DFT results

PBEsol with a finer k-mesh on r2SCAN+rVV10 geometries gives a shorted FeCAP made of (111)-oriented Pca21 Hf0.5Zr0.5O2 and Ru(0001) electrodes (6 cation planes thick, ordered alloy, hcp Ru strained to fit the film, abrupt single-domain model, polarization counted from cubic fluorite, with Ge in place of all the outermost cations at its top interface, at the bottom electrode) (remark: the same calculation in r2SCAN+rVV10 missed its lab check; includes any change in the interface's bonding) a change in the electron barrier on polarization switching (pointing away from the electrode minus toward it) of -0.19 eV.

PBEsol with a finer k-mesh on r2SCAN+rVV10 geometries predicts that the short-circuited VN(111)/wz-Ga0.67Sc0.33N(0001)/VN(111) heterostructure with each electrode terminated by its V plane (8 cation planes thick, ordered alloy with zigzag chains of the rarer cation, rock-salt VN strained to fit the film, single domain) (remark: the same calculation in r2SCAN+rVV10 missed its lab check; an interface reacted; rough, as the potential in the film isn't linear; includes any change in the interface's bonding) has a change in the electron barrier on polarization switching (pointing away from the electrode minus toward it) of 0.02 eV.